First-principles data

When a neutral vacant yttrium site (Va_Y) (site 2 of 2) in Pt12TaY3 [No. 123] (32-atom cell, chemical potentials of the pure elements) is calculated with r2SCAN-L (remark: doubtful: it includes the strain energy of another functional's geometry), the ΔEf is 5.01 eV. When InPt2Pu2 [No. 127] is calculated with PBEsol (remark: not the ground state), the density of electronic states g(E) within roughly 0.2 eV on either side of the Fermi level is 3.155 states/eV per atom, the spin polarization near the Fermi level is 81.30 % and the maximum atom-resolved spin moment is 4.709 μB. When AlZnCuPd [No. 99] is calculated with r2SCAN+SOC, the density of electronic states g(E) within roughly 0.4 eV on either side of the Fermi level is 0.260 states/eV per atom. When Zr2VCN2 [Imm2] is calculated with AM05 (remark: doubtful: it includes the strain energy of another functional's geometry), the formation energy is -1.40 eV per atom. We ran EAM (force field) on the (100) facet of MoSi2-type AlAu2 (film 8.3 angstroms in thickness) and found that its E_surf is 1.09 J m⁻². We ran r2SCAN on Ga3Rh4Sc [No. 47] and found that its length of lattice vector a is 3.172 Å, its unit cell dimension b is 4.231 Å and its cell parameter along the c axis is 8.447 Å. We ran GAM on a neutral vacant magnesium site (Va_Mg) in Cu9YMg2 [No. 12] (36-atom cell, chemical potentials of the pure elements) (remark: doubtful: it includes the strain energy of another functional's geometry) and found that its ΔEf is 2.29 eV. We ran PBEsol on CuPt4La2Si3 [No. 21] and found that its density of electronic states g(E) within roughly 0.4 eV on either side of the Fermi level is 0.543 states/eV per atom. When the (010) facet of ZnCd2Se3 [No. 44] (film 6.3 angstroms in thickness) is calculated with HSE06, the electron affinity (EA) is 3.65 eV. When neutral antisite nitrogen on the carbon sublattice (N_C) (site 1 of 2) in AlNb3C2N2 [No. 156] (calculated in a cell of 32 atoms) is calculated with PBEsol, the density of electronic states g(E) within roughly 0.4 eV on either side of the Fermi level is 0.460 states/eV per atom. We ran PBEsol on hafnium substituting for yttrium (Hf_Y) in Al5NiY [No. 123] (on 1 of 4 sublattice sites) and found that its density of electronic states g(E) within roughly 0.4 eV on either side of the Fermi level is 0.331 states/eV per atom. When Ag substituting for Cu in TiCu2Al [Fm-3m] (1 in 16) is calculated with r2SCAN-L, the density of electronic states g(E) within roughly 0.4 eV on either side of the Fermi level is 0.450 states/eV per atom. When TiMnO4 [P2/c] is calculated with PBEsol+U (remark: not the ground state), the maximum atom-resolved spin moment is 2.996 μB. We ran r2SCAN on the (100) facet of MnW4 [No. 87] (film 10.3 angstroms in thickness) and found that its calculated bandgap energy is 0.00 eV. When the (100) surface of Ca2PtO4 [Pbam] (5.7 Å film) is calculated with HISS+SOC, the ionization energy is 5.46 eV. When a neutral vacant silicon site (Va_Si) in ZnSiO3 [No. 62] (calculated in a cell of 40 atoms) is calculated with r2SCAN (remark: doubtful: the moment doesn't fit the electron count, so bands are partly filled on this k-mesh), the calculated largest Eg near the Fermi energy is 4.732 eV and the calculated E_LUMO − E_HOMO is 0.000 eV.